Computed values

Al3Cu4W [I4/mmm] | DFT-PBEsol | lowest optical phonon at the zone centre (negative if imaginary): 121.3 cm⁻¹